Formula, Symmetry, System, Functional, Remark, Result
bare monoclinic ZrO2(-111), -, "N atom (bonded to 2 C and Si) of intact adsorbed SiH2(NEt2)2, coverage 0.75 per nm²", HSE06 ΔSCF on r²SCAN+rVV10 geometries, "its lab check passed, but had no case like this", "N 1s binding energy (referenced to the vacuum level of the adsorbate-free surface, calibrated to one measured line) 403.10 eV"
alpha-Al2O3, "R-3c, No. 167", "Mg-N pair (Mg_{Al}–N_{O}), charge +3, spin 1/2, about C1 symmetry, nucleus: Al with 6 O at 1.79 to 2.15 Å, 2.56 Å from the atom with the most spin", DD-PBE0 on HSE06 geometries, the isotropic part lacks core polarization, isotropic hyperfine parameter a for ²⁷Al 3.31 MHz; ²⁷Al anisotropic hyperfine constant b (A∥ = a + 2b) 1.40 MHz
a-InGaZnO (In:Ga:Zn = 1:1:4), -, "Zn atom (neighbours O at 1.95, 1.97, 2.04 and 2.05 Å; nearest metal Zn at 2.84 Å; 6.15 Å from the defect) at an O vacancy holding one H (charge 0; as H on metal; the missing O was bonded to 1 In and 2 Zn; nearest metals Zn at 1.8 Å, Zn at 1.9 Å, In at 2.5 Å, Zn at 2.8 Å and In at 3.0 Å)", r2SCAN meta-GGA, not checked against measurements; a learned potential made the glass; the isotropic part lacks core polarization; this form is never the stable one in HSE06, a_iso(⁶⁷Zn) 7.6 MHz; smallest-magnitude ⁶⁷Zn A-tensor principal component 7.0 MHz; principal ⁶⁷Zn HFCC (middle in magnitude) 7.1 MHz; principal ⁶⁷Zn HFCC (largest in magnitude) 8.7 MHz
Ti(N(CH3)2)2Cl2 adsorbed on Al-terminated Al3Ti(110) precovered with 5.0 C2H5 per nm², -, 1.4 nm² cell, RPBE//rev-vdW-DF2, the same calculation in rev-vdW-DF2 missed its lab check on clean surfaces, E_ads (negative if bound) 0.26 eV
monoclinic HfO2, "P21/c, No. 14", "Ba-Cu pair (Ba_{Hf}–Cu_{i}), in its lowest form at each charge", HSE06 hybrid DFT, not checked against measurements, "variation in defect formation energy with Fermi level at the top of the valence band, charge state -3, isotropic volume change of -1.5% 606 meV; variation in defect formation energy with Fermi level at the top of the valence band, charge state -3, isotropic volume change of +1.5% -592 meV; strain-induced shift in formation energy under -2% in-plane biaxial strain on (001), q = -3, EF = E_VBM 1513 meV; strain-induced shift in formation energy under +2% in-plane biaxial strain on (001), q = -3, EF = E_VBM -1310 meV; formation energy change ΔE_form at the VBM for defect charge -3 (uniaxial stress ∥ [100], -1% strain) 360 meV; formation energy change ΔE_form at the VBM for defect charge -3 (uniaxial stress ∥ [100], +1% strain) -369 meV"
amorphous In-Zn-O with In:Zn = 5:1, -, "O atom (bonded to 3 In; 2.65 Å from the defect) at an O vacancy holding one H (charge +1; as H on metal; the missing O was bonded to 3 In; nearest metals In at 1.9 Å, In at 2.0 Å, In at 2.1 Å, Zn at 3.5 Å and In at 3.5 Å)", LAK on r²SCAN geometries, such values missed their lab check; a learned potential made the glass, oxygen-17 quadrupolar coupling C_Q 5.62 MHz
Zr_Si near the o-Hf0.5Zr0.5O2(100)/a-SiO2 interface, -, "1.1 Å into the amorphous SiO2 from interface 1, at a site bonded to 4 O", r2SCAN meta-GGA, one site in one model; involves a charge at which the stack's own anions bond to each other; the same calculation in HSE06 missed its lab check, CTL (+2/0) relative to the o-Hf0.5Zr0.5O2 VBM 0.50 eV
"hydroxylated α-cristobalite SiO2(101) (single silanols, 4.9 OH/nm²)", -, "surface O atom (bonded to Si, and to Cu of the adsorbate; 0.2 Å below the adsorbate-free surface's top heavy atom) beside the adsorbed product of the step O-H* + Cu(hfac)2 → O-Cu(hfac)* + Hhfac, coverage 0.61 per nm²", HSE06 ΔSCF on r²SCAN+rVV10 geometries, "its lab check passed, but had no case like this; the product may have lower forms", "O 1s binding energy (referenced to the vacuum level of the adsorbate-free surface, calibrated to one measured line) 536.42 eV; O 1s binding energy shift relative to the substrate peak -1.53 eV"
cyclo[CH(SiI)CHCHCHCH] adsorbate on the Mo/Si-terminated (110) surface of the tetragonal polymorph of MoSi2, -, -, rev-vdW-DF2, "some starts fell apart, so it may be short-lived", "shortest interfacial I–Mo bond, adsorbate I to surface Mo 2.93 angstrom; shortest interfacial Si–Mo bond, adsorbate Si to surface Mo 2.42 angstrom; minimum Si-Si bond length between adsorbate and surface 2.55 angstrom; shortest interfacial C–Mo bond, adsorbate C to surface Mo 2.35 angstrom; shortest interfacial C–Si bond, adsorbate C to surface Si 1.96 angstrom; I–Si bond distance in the adsorbate 2.76 angstrom"
adsorbed SiHCl3 on the silicon-terminated (111) surface of C54-phase TiSi2 already bearing 5.9 iodine adatoms per square nanometer, -, 1.36 nm² cell, rev-vdW-DF2, the layer has a lower arrangement that the search missed, maximum Cl-Si bond length within the adsorbate 2.05 angstrom; Si–H bond distance in the adsorbate 1.48 angstrom
AlN, F-43m, "As on Al's site at the intrinsic stacking fault on (111), charge 0, relative to its site in the bulk", PBEsol on rescaled r²SCAN geometries (VASP), not checked against measurements; a lower structure may be missing, site energy at 0.3 Å from the fault center toward the cation face (hexagonal stacking) 0.145 eV; site energy at 2.2 Å from the fault center toward the anion face (hexagonal stacking) 0.147 eV; site energy E_site in cubic (ABC) stacking at a distance of 4.7 Å from the central plane of the fault in the anion-face direction -0.041 eV
the reaction HCOOH* → COOH* + H* on Ru(0001) precovered with 1.9 chd per nm², -, "1.59 nm² cell, chd: 1,3-cyclohexadiene", optB88-vdW//rev-vdW-DF2, not checked against measurements, reaction energy at infinite separation of the adsorbed species -0.56 eV
equilibrium [Ce(C6H4O2)2(H2O)4]⁻ + C6H4O2²⁻ ⇌ [Ce(C6H4O2)2(C6H5O2)(OH)]³⁻ + 3 H2O in aqueous solution, -, "ligand, in any protonation state: catecholate", LC-ωPBE-D3(BJ)/SMD//B3LYP-D4 with no outer waters, the same calculation in ωB97M-V/SMD missed its lab check; the method's mean absolute error on like measurements is 10.4 log units, common logarithm of the equilibrium binding constant at 25 °C 15.0
Ta, Im-3m, "Ag migration by the vacancy mechanism, path: the lowest for long-range travel, on Ta's site, paired with a vacancy of Ta", r2SCAN meta-GGA, the same calculation in PBEsol missed its lab check, "minimum eigenvalue of ΔPij = Pij(saddle) − ⟨Pij(ground state)⟩, averaged over orientations, P being the elastic dipole tensor (positive for expansion) -1.4 eV; middle principal value of the elastic dipole difference between the transition state and the orientational average of the ground state, positive for expansion 3.7 eV; ΔP_max, largest principal elastic dipole of the transition state after subtracting the orientation-averaged ground-state dipole (positive for dilatation of the crystal) 3.7 eV"
4H-SiC, P63mc, "P on C's site next to a vacancy of C, on the hexagonal site of C and the hexagonal site of C, net spin 1 μB at charge 0 and 0 μB at charge -1", HISS, "one charge is never the lowest (negative U); such barriers missed their lab check, and real ones can be far lower", "classical electron trapping barrier from configuration-coordinate potential energy curves, defect charge 0 before capture 0.09 eV; Marcus barrier height for electron trapping at the defect with charge 0 0.06 eV"
As vacancy with added F near the interface of Al2O3 on cation-terminated In0.5Ga0.5As(001), -, "4.9 Å into the In0.5Ga0.5As from interface 1, the upper cation-terminated (001) face of In0.5Ga0.5As against Al2O3", HSE06 hybrid DFT, one site in one model, "net magnetic moment (spin only) in charge state +1 1 μB; minimum bond length at the F atom (F–In bond), charge state +1 2.162 angstrom; IAO charge of the F atom, charge state +1 -0.55 e; largest atomic Hirshfeld spin population, on Ga, charge state +1 0.42 μB"
amorphous In-Ga-Zn oxide (In:Ga:Zn = 10:1:1), -, "In atom (bonded to 6 O; 2.70 Å from the defect) at an O vacancy holding two H (charge +2; as one H on metal and a hydroxyl; the missing O was bonded to 2 Ga and 1 Zn; nearest metals Ga at 1.8 Å, Zn at 1.9 Å, Ga at 2.8 Å, Ga at 3.2 Å and In at 3.5 Å)", r2SCAN meta-GGA, "such values missed their lab check, which had only other elements; a learned potential made the glass", ¹¹⁵In C_Q -376 MHz; quadrupole asymmetry parameter η 0.68
"Br_Ti in TiSi(210) (Si/Ti-terminated, site depth 5.1 Å)", -, axes b < c < a, r²SCAN+rVV10 on rescaled rev-vdW-DF2 geometries, the same calculation in rev-vdW-DF2 missed its lab check on pure metals, "substitution energy of Br for Ti (Br referenced to gas-phase HBr minus ½ H2, Ti to solid Ti) 6.29 eV"
amorphous Ga-Zn-O with Ga:Zn = 2:1, -, metal atom (of those within 4 Å) whose 1s level changes most at an O vacancy (charge +2), r2SCAN meta-GGA, such values missed their lab check; a learned potential made the glass; some sites include a lasting rearrangement of the glass, absolute ⁷¹Ga C_Q (mean of 22 sites where that metal is Ga) 26.9 MHz; minimum absolute ⁷¹Ga quadrupolar coupling constant C_Q among 22 sites where that atom is Ga 13.3 MHz; maximum absolute ⁷¹Ga quadrupolar coupling constant C_Q among 22 sites where that atom is Ga 56.8 MHz; standard deviation (1σ) of the magnitude of the ⁷¹Ga quadrupolar coupling constant C_Q over 22 sites where that atom is Ga 10.7 MHz
N2 as a molecular interstitial in an amorphous Ga2O3 matrix, -, mean over sites beside voids, DD-PBE0 + transition-state theory with r²SCAN prefactors, a learned potential made the glass; not checked against measurements; a lower hop is often missed; one hop doesn't show how mobile it is, "decimal logarithm of the lowest-barrier N2 hopping rate per second at 100 °C, charge 0 -27.3; decimal logarithm of the lowest-barrier N2 hopping rate per second at 250 °C, charge 0 -16.0; decimal logarithm of the lowest-barrier N2 hopping rate per second at 400 °C, charge 0 -9.7"
a-InGaZnO (In:Ga:Zn = 1:2:1), -, "O atom (bonded to 1 In, 1 Ga and 1 Zn; 3.44 Å from the defect) at an O vacancy (charge 0; the missing O was bonded to 1 In and 2 Zn; nearest metals Zn at 1.6 Å, In at 1.6 Å, Zn at 1.9 Å, Ga at 3.4 Å and Ga at 3.6 Å)", r2SCAN meta-GGA, "such values missed their lab check; a learned potential made the glass; the sign means little, as η is near 1", oxygen-17 quadrupolar coupling C_Q 3.94 MHz; quadrupole asymmetry parameter η 0.95
near-interface N_O in an a-HfO2/a-InGaZn4O7 stack, -, "0.8 Å into the amorphous InGaZn4O7 from interface 2, at a site bonded to 1 Hf + 1 In + 2 Zn", HISS, one site in one model; a metastable level in HSE06; includes a wider rearrangement of the stack; not converged with the cell's size; the same calculation in HSE06 missed its lab check, defect level (+3/+2) above EV of a-InGaZn4O7 2.35 eV
amorphous In-Ga-Zn oxide (In:Ga:Zn = 3:2:1), -, "Ga atom (bonded to 5 O; 3.79 Å from the defect) at an O vacancy (charge +2; the missing O was bonded to 2 In and 1 Ga; nearest metals Ga at 2.1 Å, In at 2.4 Å, In at 2.4 Å, In at 3.5 Å and Ga at 3.7 Å)", HSE06 on r²SCAN geometries, such values missed their lab check; a learned potential made the glass, nuclear quadrupole coupling constant C_Q of ⁷¹Ga 25.2 MHz
ZnInGaO4, "R3m, No. 160", "Na-on-Ga substitution (Na_{Ga}), ordered model, charge -2, no free-carrier scattering, 1e20 defects/cm³, 300 K, relaxation-time approximation", PBEsol (partly with r²SCAN force constants) + T-matrix and Boltzmann transport, "the same calculation in r2SCAN missed its lab check on dopants that give free carriers; the defect's scattering is probably a little low; the real, disordered material conducts heat much less well", MFP at the 50% point of the phonon thermal conductivity accumulation function 190 nm